Calculations on Li$_2$FeF$_4$ (space group C2, No. 5) with r2SCAN+U yield an average volume per atom of 10.8 Å^3/atom.